First-principles data

compound & symmetry & method & ΔEf [eV/atom] \\
\hline
Ir2 Si4 Y1 & Pnma & r2SCAN & -0.8 \\
Br1 Cl2 Ge1 I1 In2 & I4mm & r2SCAN+rVV10 & -0.7 \\
H2 Pb1 & P4/nmm & r2SCAN+rVV10 & 0.1 \\
Mg4 Sc1 Y5 & P4/mmm & r2SCAN & -0.1 \\
Co1 Pd1 Si4 & R3̄m & r2SCAN & -0.3 \\
F4 Fe1 Mn1 & Pnc2 & r2SCAN+U & -2.7 \\
CaNiPN & P4/nmm & r2SCAN & -1.1 \\
Cl2 Cu1 Se6 & P1̄ & r2SCAN+rVV10 & -0.2 \\